Calculated properties

## wurtzite AlN (space group P63mc), Co on Al's site, charge -1, 3 unpaired electrons, no free-carrier scattering, 1e20 defects/cm³, averaged over directions
HSE06 (partly with r2SCAN force constants) + T-matrix and Boltzmann transport results
remark: the same calculation in r2SCAN missed its lab check on dopants that give free carriers; leaves out scattering by the defect's spin or reorientation
lattice thermal conductivity at room temperature with defect scattering from the mass difference only: 217 W/m-K